Simulation summary

vitreous Sc2O3, one Kr atom, at one cell's bottleneck, in a ring of 4 Sc and 4 O atoms, centred 1.62 Å from the nearest atom of the undisturbed glass, closest contact Kr to O 2.41 Å / r2SCAN+rVV10 (remark: a learned potential made the glass; bonds of the glass change; a lower path may be missing) / hopping distance for the barrier crossing 3.5 Å / maximum net displacement of a glass atom in the jump over the barrier 1.0 Å / single-jump Ea from the less stable side (coarser settings) 2.26 eV / energy barrier for that single jump from its lower-energy side at coarser settings 2.62 eV
vitreous TiSi2O6, one Ar atom, at one cell's bottleneck, in a ring of 2 Ti, 4 Si and 6 O atoms, centred 1.86 Å from the nearest atom of the undisturbed glass, closest contact Ar to O 2.66 Å / r2SCAN+rVV10 (remark: a learned potential made the glass) / hopping distance for the barrier crossing 6.5 Å / maximum net displacement of a glass atom in the jump over the barrier 0.5 Å / single-jump Ea from the less stable side (coarser settings) 0.72 eV / energy barrier for that single jump from its lower-energy side at coarser settings 1.57 eV
vitreous GeS2, one NH3 molecule, at one cell's bottleneck, in a ring of 9 Ge and 9 S atoms, centred 2.21 Å from the nearest atom of the undisturbed glass, closest contact N to Ge 2.17 Å / r2SCAN+rVV10 (remark: a learned potential made the glass; a lower path may be missing; the top is approximate, as no saddle converged) / hopping distance for the barrier crossing 4.7 Å / maximum net displacement of a glass atom in the jump over the barrier 1.1 Å / single-jump Ea from the less stable side (coarser settings) 0.05 eV / energy barrier for that single jump from its lower-energy side at coarser settings 0.37 eV
non-crystalline SiOₓ of composition x = 1.5 (Si44O66 cell), one NH3 molecule, at one cell's bottleneck, in a ring of 10 Si and 4 O atoms, centred 1.7 Å from the nearest atom of the undisturbed glass, closest contact H to O 1.98 Å / r2SCAN+rVV10 (remark: the glass is a bond-switching model; for the intact gas, which may also react with the glass; a lower path may be missing) / hopping distance for the barrier crossing 2.5 Å / maximum net displacement of a glass atom in the jump over the barrier 0.8 Å / single-jump Ea from the less stable side (coarser settings) 0.02 eV / energy barrier for that single jump from its lower-energy side at coarser settings 1.23 eV
amorphous TiO2, one N2 molecule, at one cell's bottleneck, in a ring of 7 Ti and 7 O atoms, centred 0.75 Å from the nearest atom of the undisturbed glass, closest contact N to O 2.07 Å / r2SCAN+rVV10 (remark: a learned potential made the glass; bonds of the glass change; a lower path may be missing) / hopping distance for the barrier crossing 3.6 Å / maximum net displacement of a glass atom in the jump over the barrier 0.8 Å / single-jump Ea from the less stable side (coarser settings) 0.78 eV / energy barrier for that single jump from its lower-energy side at coarser settings 1.43 eV
vitreous Zr2Al2O7, one Ne atom, at one cell's bottleneck, in a ring of 4 Al, 1 Zr and 5 O atoms, centred 0.91 Å from the nearest atom of the undisturbed glass, closest contact Ne to O 2.24 Å / r2SCAN+rVV10 (remark: a learned potential made the glass; bonds of the glass change) / hopping distance for the barrier crossing 3.9 Å / maximum net displacement of a glass atom in the jump over the barrier 1.4 Å / single-jump Ea from the less stable side (coarser settings) 0.37 eV / energy barrier for that single jump from its lower-energy side at coarser settings 2.13 eV
vitreous Nb2O5, one Kr atom, single-cell bottleneck, center-to-nearest-atom distance 1.54 Å in the pristine glass, closest approach 2.62 Å between Kr and O / r2SCAN+rVV10 (remark: a learned potential made the glass; bonds of the glass change; the gas only turns or shifts at the saddle) / hopping distance for the barrier crossing 0.1 Å / maximum net displacement of a glass atom in the jump over the barrier 0.5 Å / single-jump Ea from the less stable side (coarser settings) 0.93 eV / energy barrier for that single jump from its lower-energy side at coarser settings 1.16 eV